DFT results

Q: What does ωB97M-V//r2SCAN+rVV10 give for Me2AlCl on bare In0.5Ga0.5As(110) (coverage 0.69 × 10¹⁴ cm⁻², molecular state) (remark: the same calculation in r2SCAN+rVV10 missed its lab check; the alloy is an ordered stand-in)?
A: The adsorption energy (against half a free [AlMe2Cl]2 molecule) is -1.04 eV.

Task: estimate the BEEF-vdW on rescaled rev-vdW-DF2 geometries result for O adsorbed on Cu(111) (2.0 O/nm², most stable site) (remark: the same calculation in rev-vdW-DF2 missed its lab check on pure metals).
Answer: adsorption energy (O taken from gaseous H2O minus H2, negative if exothermic) 0.79 eV